DFT results

Calculations on Mg4S5Yb (#166) (temperature: 300) with DFT (r2SCAN) yield a share of the heat-carrying phonons' scattering that is by four-phonon collisions at 300 K by the Boltzmann equation in r2SCAN of 12 % and a free path beyond which half of the heat is carried at 300 K by the Boltzmann equation in r2SCAN of 10.1 nm.

Calculations on Li2O3Ti (#36) (temperature: 300) with DFT (r2SCAN) yield a share of the heat-carrying phonons' scattering that is by four-phonon collisions at 300 K by the Boltzmann equation in r2SCAN of 6 % and a free path beyond which half of the heat is carried at 300 K by the Boltzmann equation in r2SCAN of 30.6 nm.

With DFT (r2SCAN), we obtain for Ba2Pt3O8 (R-3m) a share of the heat-carrying phonons' scattering that is by four-phonon collisions at 300 K by the Boltzmann equation in r2SCAN of 3 %.

Calculations on ordered Ge0.5Si2.5P2 (#12) (temperature: 300) with DFT (r2SCAN) yield a share of the heat-carrying phonons' scattering that is by four-phonon collisions at 300 K by the Boltzmann equation in r2SCAN of 5 % and a free path beyond which half of the heat is carried at 300 K by the Boltzmann equation in r2SCAN of 391.2 nm.

With r²SCAN+rVV10, we obtain for Ca3O4Pd (#12) (temperature: 300) a share of the heat-carrying phonons' scattering that is by four-phonon collisions at 300 K by the Boltzmann equation in r2SCAN of 8 % and a free path beyond which half of the heat is carried at 300 K by the Boltzmann equation in r2SCAN of 23.7 nm.

Calculations on Sc2WN4 (Fd-3m) (temperature: 300, grain: 50) with DFT (r2SCAN) yield a share of the heat-carrying phonons' scattering that is by four-phonon collisions at 300 K by the Boltzmann equation in r2SCAN of 3 %, a free path beyond which half of the heat is carried at 300 K by the Boltzmann equation in r2SCAN of 144.2 nm and a share of the lattice thermal conductivity in r2SCAN at 300 K that is left in grains of 50 nm of 35 %.

With r²SCAN+rVV10, we obtain for INZr (#14) (temperature: 300) a share of the heat-carrying phonons' scattering that is by four-phonon collisions at 300 K by the Boltzmann equation in r2SCAN of 9 % and a free path beyond which half of the heat is carried at 300 K by the Boltzmann equation in r2SCAN of 18.0 nm.

Calculations on AsCuN2Th2 (#194) (temperature: 300) with DFT (r2SCAN) yield a share of the heat-carrying phonons' scattering that is by four-phonon collisions at 300 K by the Boltzmann equation in r2SCAN of 17 % and a free path beyond which half of the heat is carried at 300 K by the Boltzmann equation in r2SCAN of 11.5 nm.

With DFT (r2SCAN), we obtain for Nb3S6Y (#155) (temperature: 300) a share of the heat-carrying phonons' scattering that is by four-phonon collisions at 300 K by the Boltzmann equation in r2SCAN of 4 % and a free path beyond which half of the heat is carried at 300 K by the Boltzmann equation in r2SCAN of 74.2 nm.

With DFT (r2SCAN), we obtain for N2SeTh2 (#164) (temperature: 300) a share of the heat-carrying phonons' scattering that is by four-phonon collisions at 300 K by the Boltzmann equation in r2SCAN of 6 % and a free path beyond which half of the heat is carried at 300 K by the Boltzmann equation in r2SCAN of 59.4 nm.

With DFT (r2SCAN), we obtain for In6MoO12 (#148) (temperature: 300) a share of the heat-carrying phonons' scattering that is by four-phonon collisions at 300 K by the Boltzmann equation in r2SCAN of 9 % and a free path beyond which half of the heat is carried at 300 K by the Boltzmann equation in r2SCAN of 11.8 nm.

With DFT (r2SCAN), we obtain for IrPS (#31) (temperature: 300) a share of the heat-carrying phonons' scattering that is by four-phonon collisions at 300 K by the Boltzmann equation in r2SCAN of 2 % and a free path beyond which half of the heat is carried at 300 K by the Boltzmann equation in r2SCAN of 212.2 nm.

With DFT (r2SCAN), we obtain for La2YbS4 (I-42d) (temperature: 300) a share of the heat-carrying phonons' scattering that is by four-phonon collisions at 300 K by the Boltzmann equation in r2SCAN of 13 % and a free path beyond which half of the heat is carried at 300 K by the Boltzmann equation in r2SCAN of 18.1 nm.

Calculations on CaO6Sr2U (#14) with DFT (r2SCAN) yield a share of the heat-carrying phonons' scattering that is by four-phonon collisions at 300 K by the Boltzmann equation in r2SCAN of 13 %.

Calculations on BaCu2O2 (I41/amd) with DFT (r2SCAN) yield a share of the heat-carrying phonons' scattering that is by four-phonon collisions at 300 K by the Boltzmann equation in r2SCAN of 15 %.

With DFT (r2SCAN), we obtain for GeN3Ta (#9) (temperature: 300, grain: 50) a share of the heat-carrying phonons' scattering that is by four-phonon collisions at 300 K by the Boltzmann equation in r2SCAN of 7 %, a free path beyond which half of the heat is carried at 300 K by the Boltzmann equation in r2SCAN of 16.4 nm and a share of the lattice thermal conductivity in r2SCAN at 300 K that is left in grains of 50 nm of 65 %.